Calculated properties

H2SO4 attack on a SiF3-OSiH3 cluster representing SiO2 with Si–O bond rupture in aqueous medium, 3 additional explicit water molecules, 1 M preassociated etchant, associative pathway; PBE0-D3(BJ)/SMD//B3LYP-D4 (remark: this method missed its lab check); free energy of the pre-reaction complex with respect to the isolated reactants at 25 °C 36.7 kJ mol⁻¹; ΔG of the first intermediate (adduct) vs. separated reactants at 25 °C 44.8 kJ mol⁻¹; G(INT2, adduct) − G(separated reactants) at 25 °C 63.5 kJ mol⁻¹; G(TS3, Si-O breaking) − ΣG(isolated reactants) at 25 °C 68.4 kJ mol⁻¹; relative free energy of the product complex (PC) at 25 °C, with the sum of the isolated reactants set to zero 56.3 kJ mol⁻¹
breaking of the germanium–germanium bond in Ge(GeH3)(SiH3)(OH)-GeH3 (a molecular model of SiGe) by the OH⁻ ion in water, plus 3 explicit H2O, etchant conc. 1 M, proceeding associatively; ωB97M-V/C-PCM//B3LYP-D4 (remark: this method missed its lab check); free energy of the pre-reaction complex with respect to the isolated reactants at 25 °C 10.8 kJ mol⁻¹; Gibbs free energy of the first transition state (Ge-O bond formation and H transfer) relative to the separated reactants at 25 °C 29.1 kJ mol⁻¹; ΔG of the first intermediate (adduct) vs. separated reactants at 25 °C 29.8 kJ mol⁻¹; ΔG_TS2 (Ge-Ge breaking, T = 25 °C, relative to the free reactants) 59.3 kJ mol⁻¹; relative Gibbs energy ΔG of INT2 (bond cleaved, incoming group bound to the central atom, 25 °C, separated reactants as zero) 43.7 kJ mol⁻¹; ΔG(TS3, H transfer) vs. separated reactants at 25 °C 75.2 kJ mol⁻¹
aqueous cleavage of the Si-H bond of Si(OSiH3)3-H (a cluster model of silicon's native oxide) by water (helped by HF), plus 3 explicit H2O, etchant conc. 1 M, proceeding associatively; LC-ωPBE-D3(BJ)/SMD//B3LYP-D4 (remark: this method missed its lab check); free energy of the pre-reaction complex with respect to the isolated reactants at 25 °C 38.0 kJ mol⁻¹; G(TS1) − ΣG(isolated reactants) at 25 °C (Si–O bond formation and 2 H transfers) 96.6 kJ mol⁻¹; free energy ΔG of the reaction intermediate referenced to infinitely separated reactants (adduct, 25 °C) 91.9 kJ mol⁻¹; Gibbs free energy of TS2 (Si–H cleavage and 2 H transfers) relative to the separated reactants at 25 °C 113.4 kJ mol⁻¹; relative free energy of the product complex (PC) at 25 °C, with the sum of the isolated reactants set to zero -51.1 kJ mol⁻¹
aqueous-phase scission of the silicon–oxygen bond in Si(OSiH3)(OH)2-OSiH3 (a molecular model for SiO2) by the F⁻ ion, plus 3 explicit H2O, etchant conc. 1 M, proceeding associatively; ωB97M-V/SMD//B3LYP-D4 (remark: this method missed its lab check); free energy of the pre-reaction complex with respect to the isolated reactants at 25 °C 19.5 kJ mol⁻¹; ΔG‡(TS1) vs. separated reactants (Si–F formation, 25 °C) 34.0 kJ mol⁻¹; free energy ΔG of the reaction intermediate referenced to infinitely separated reactants (adduct, 25 °C) 26.6 kJ mol⁻¹; Gibbs free energy of TS2 (Si–O bond cleavage) relative to the separated reactants at 25 °C 66.3 kJ mol⁻¹; relative free energy of the product complex (PC) at 25 °C, with the sum of the isolated reactants set to zero 35.8 kJ mol⁻¹
oxidation reaction between H2O2(aq) and the germanium-silicon bond of Ge(OSiH3)3-SiH3 (cluster representation of SiGe with its native oxide on top), with 3 extra water molecules treated explicitly, 1 mol L⁻¹ etchant, oxidation via a multistep mechanism; r2SCAN-D4/SMD//B3LYP-D4 (remark: this method missed its lab check); free energy of the pre-reaction complex with respect to the isolated reactants at 25 °C 24.4 kJ mol⁻¹; Gibbs free energy of the first intermediate (bond intact) relative to the separated reactants at 25 °C 51.6 kJ mol⁻¹; Gibbs free energy of TS2 (Ge–Si bond cleavage) relative to the separated reactants at 25 °C 63.2 kJ mol⁻¹; second-intermediate free energy ΔG measured from the separate reactants at 25 °C (bond ruptured, nothing bound in its place) 1.6 kJ mol⁻¹; Gibbs energy of the third transition state relative to the separated reactants (Ge-O forms, O-O breaks and H transfer, 25 °C) 15.9 kJ/mol; relative free energy of the product complex (PC) at 25 °C, with the sum of the isolated reactants set to zero -415.6 kJ mol⁻¹
aqueous-phase scission of the silicon–oxygen bond in Si(OH)F2-OSiH3 (a molecular model for SiO2) by the F⁻ ion, no further explicit waters, etchant at 1 mol/L, associative path; PBE0-D3(BJ)/SMD//B3LYP-D4 (remark: this method missed its lab check; with so few waters the separated reactants lie too high, so the etchant seems too reactive); free energy of the pre-reaction complex with respect to the isolated reactants at 25 °C -66.1 kJ mol⁻¹; Gibbs free energy of the first transition state (Si-F bond formation and H transfer) relative to the separated reactants at 25 °C -29.7 kJ mol⁻¹; free energy ΔG of the reaction intermediate referenced to infinitely separated reactants (adduct, 25 °C) -91.9 kJ mol⁻¹; ΔG(TS2, Si–O cleavage + H transfer) vs. separated reactants at 25 °C -3.9 kJ mol⁻¹; relative free energy of the product complex (PC) at 25 °C, with the sum of the isolated reactants set to zero -54.9 kJ mol⁻¹
Si-Si bond cleavage in Si(OH)2F-SiH3 (a cluster model of silicon) by HF in aqueous solution, plus 3 explicit H2O, etchant conc. 1 M, proceeding associatively; PBE0-D3(BJ)/SMD//B3LYP-D4 (remark: this method missed its lab check); free energy of the pre-reaction complex with respect to the isolated reactants at 25 °C 12.4 kJ mol⁻¹; G(TS1) − ΣG(isolated reactants) at 25 °C (Si–F bond formation and 2 H transfers) 35.6 kJ mol⁻¹; free energy ΔG of the reaction intermediate referenced to infinitely separated reactants (adduct, 25 °C) 24.7 kJ mol⁻¹; Gibbs free energy of TS2 (Si–Si cleavage with 3 H transfers) relative to the separated reactants at 25 °C 82.9 kJ mol⁻¹; relative free energy of the product complex (PC) at 25 °C, with the sum of the isolated reactants set to zero -97.0 kJ mol⁻¹
aqueous SiCl2(OH)-Cl + HF reaction (Si-Cl cleavage), plus 3 explicit H2O, etchant conc. 1 M, proceeding associatively; r2SCAN-D4/SMD//B3LYP-D4 (remark: this method missed its lab check); free energy of the pre-reaction complex with respect to the isolated reactants at 25 °C 10.3 kJ mol⁻¹; G(TS1) − ΣG(isolated reactants) at 25 °C (Si–F bond formation and 2 H transfers) 41.7 kJ mol⁻¹; free energy ΔG of the reaction intermediate referenced to infinitely separated reactants (adduct, 25 °C) -3.3 kJ mol⁻¹; Gibbs free energy of TS2 (Si–Cl bond cleavage) relative to the separated reactants at 25 °C -0.3 kJ mol⁻¹; relative free energy of the product complex (PC) at 25 °C, with the sum of the isolated reactants set to zero -37.8 kJ mol⁻¹
the aqueous cleavage of the Si-C bond of Si(OH)3-C(SiH3)3 (a cluster model of SiC or SiCO) by F⁻, 3 further explicit waters, etchant at 1 mol/L, associative path; LC-ωPBE-D3(BJ)/SMD//B3LYP-D4 (remark: this method missed its lab check); free energy of the pre-reaction complex with respect to the isolated reactants at 25 °C 10.9 kJ mol⁻¹; ΔG‡(TS1) vs. separated reactants (Si–F formation, 25 °C) 55.5 kJ mol⁻¹; free energy ΔG of the reaction intermediate referenced to infinitely separated reactants (adduct, 25 °C) 50.4 kJ mol⁻¹; Gibbs free energy of TS2 (Si–C bond cleavage with H transfer) relative to the separated reactants at 25 °C 97.7 kJ mol⁻¹; relative free energy of the product complex (PC) at 25 °C, with the sum of the isolated reactants set to zero -33.1 kJ mol⁻¹
HF2⁻-induced Si–O scission of Si(OSiH3)2(NH2)-OSiH3 (SiON cluster model) in water, plus 3 explicit H2O, etchant conc. 1 M, proceeding associatively; ωB97M-V/C-PCM//B3LYP-D4 (remark: this method missed its lab check); free energy of the pre-reaction complex with respect to the isolated reactants at 25 °C 56.7 kJ mol⁻¹; ΔG of the first intermediate (adduct) vs. separated reactants at 25 °C -9.4 kJ mol⁻¹; ΔG(separated reactants → transition state 2) for forming the Si–F bond at 25 °C 18.3 kJ mol⁻¹; G(INT2, adduct) − G(separated reactants) at 25 °C -36.3 kJ mol⁻¹; G(TS3, Si-O breaking) − ΣG(isolated reactants) at 25 °C 37.6 kJ mol⁻¹; relative free energy of the product complex (PC) at 25 °C, with the sum of the isolated reactants set to zero -5.6 kJ mol⁻¹
oxidation of the Si–H bond in SiHF2-H by peracetic acid in aqueous solution, with 3 extra water molecules treated explicitly, 1 mol L⁻¹ etchant, oxidation via a multistep mechanism; PBE0-D3(BJ)/SMD//B3LYP-D4 (remark: this method missed its lab check); free energy of the pre-reaction complex with respect to the isolated reactants at 25 °C 28.2 kJ mol⁻¹; Gibbs free energy of the first transition state (Si-O bond formation and H transfer) relative to the separated reactants at 25 °C 25.2 kJ mol⁻¹; free energy ΔG of the reaction intermediate referenced to infinitely separated reactants (adduct, 25 °C) 24.2 kJ mol⁻¹; free energy of the second transition state (H–O bond forming, Si–H and O–O bonds breaking, hydrogen transfer) with respect to the isolated reactants at 25 °C 58.8 kJ mol⁻¹; relative free energy of the product complex (PC) at 25 °C, with the sum of the isolated reactants set to zero -436.9 kJ mol⁻¹
H2SO4 attack on a Hf(OH)3-OHf(OH)3 cluster representing HfO2 with Hf–O bond rupture in aqueous medium, pathway with the new ligand coordinating to the metal first, 3 additional explicit waters, preformed etchant complex at 1 mol/L; PBE0-D3(BJ)/SMD//B3LYP-D4 (remark: this method missed its lab check; includes the metal's uptake of water; the metal may hold too few waters; forms with a further bridge, which can be much lower, were left out); free energy of the pre-reaction complex with respect to the isolated reactants at 25 °C -120.1 kJ mol⁻¹; ΔG‡(TS1) vs. separated reactants (Hf–O formation, 25 °C) -93.8 kJ mol⁻¹; relative Gibbs energy of intermediate 1 (bond intact, new group other than H2O on the metal center, 25 °C, separated reactants = 0) -150.4 kJ mol⁻¹; relative free energy of the bond-intact second intermediate bearing a new non-aqua ligand on the metal (25 °C, sum of isolated reactants set to zero) -105.9 kJ mol⁻¹; G(TS3, Hf-O breaking) − ΣG(isolated reactants) at 25 °C -99.2 kJ mol⁻¹; relative free energy of the product complex (PC) at 25 °C, with the sum of the isolated reactants set to zero -134.2 kJ mol⁻¹
the aqueous cleavage of the Si-C bond of Si(OH)3-CH2NH2 (a cluster model of a low-k film, as made or after a plasma) by HF2⁻, 3 further explicit waters, etchant at 1 mol/L, associative path; r2SCAN-D4/SMD//B3LYP-D4 (remark: this method missed its lab check); free energy of the pre-reaction complex with respect to the isolated reactants at 25 °C -33.7 kJ mol⁻¹; ΔG‡(TS1) vs. separated reactants (Si–F formation, 25 °C) -1.9 kJ mol⁻¹; free energy ΔG of the reaction intermediate referenced to infinitely separated reactants (adduct, 25 °C) -15.7 kJ mol⁻¹; Gibbs free energy of TS2 (Si–C bond cleavage with H transfer) relative to the separated reactants at 25 °C 75.7 kJ mol⁻¹; relative free energy of the product complex (PC) at 25 °C, with the sum of the isolated reactants set to zero -136.1 kJ mol⁻¹
Si–O bond cleavage in SiF3-OSi(OH)3 (a cluster model of SiO2) by H2PO4⁻ in aqueous solution, plus 3 explicit H2O, etchant conc. 1 M, proceeding associatively; r2SCAN-D4/SMD//B3LYP-D4 (remark: this method missed its lab check); free energy of the pre-reaction complex with respect to the isolated reactants at 25 °C -14.2 kJ mol⁻¹; ΔG of the first intermediate (adduct) vs. separated reactants at 25 °C -32.8 kJ mol⁻¹; ΔG(separated reactants → transition state 2) for forming the Si–O bond at 25 °C -8.2 kJ mol⁻¹; G(INT2, adduct) − G(separated reactants) at 25 °C -18.3 kJ mol⁻¹; Gibbs free energy of the third intermediate (adduct) relative to the separated reactants at 25 °C -15.9 kJ mol⁻¹; free energy of the H-transfer transition state TS4 relative to the isolated reactants at 25 °C -5.5 kJ mol⁻¹
Si-N scission by H3PO4 (aqueous, H-rich nitride or polysilazane cluster model SiH(NH2)2-NHSiH3), plus 3 explicit H2O, etchant conc. 1 M, proceeding associatively; PBE0-D3(BJ)/SMD//B3LYP-D4 (remark: this method missed its lab check); free energy of the pre-reaction complex with respect to the isolated reactants at 25 °C -11.0 kJ mol⁻¹; ΔG‡(TS1) vs. separated reactants (Si–O formation, 25 °C) -0.7 kJ mol⁻¹; ΔG of the first intermediate (adduct) vs. separated reactants at 25 °C -37.8 kJ mol⁻¹; ΔG(separated reactants → TS2) at 25 °C with 2 H transfers in TS2 -28.4 kJ mol⁻¹; G(INT2, adduct) − G(separated reactants) at 25 °C -69.9 kJ mol⁻¹; relative Gibbs energy of TS3 at 25 °C (Si-O bond formation and H transfer, separated reactants = 0) -45.9 kJ mol⁻¹
HCl attack on an Al(OH)2(H2O)-SbH2 cluster representing AlSb with Al–Sb bond rupture in aqueous medium, pathway with the new ligand coordinating to the metal first, 3 additional explicit waters, preformed etchant complex at 1 mol/L; ωB97M-V/SMD//B3LYP-D4 (remark: this method missed its lab check; includes the metal's uptake of water; the metal may hold too few waters); free energy of the pre-reaction complex with respect to the isolated reactants at 25 °C -16.2 kJ mol⁻¹; ΔG‡(TS1) vs. separated reactants (Al–Cl formation, 25 °C) -7.6 kJ mol⁻¹; relative Gibbs energy of intermediate 1 (bond intact, new group other than H2O on the metal center, 25 °C, separated reactants = 0) -25.9 kJ mol⁻¹; Gibbs free energy of TS2 (Al–Sb bond cleavage) relative to the separated reactants at 25 °C 6.1 kJ mol⁻¹; Gibbs energy of the second intermediate relative to the separated reactants (with the bond broken and a new group other than water on the metal, 25 °C) -8.2 kJ/mol; ΔG(TS3, H transfer) vs. separated reactants at 25 °C -6.0 kJ mol⁻¹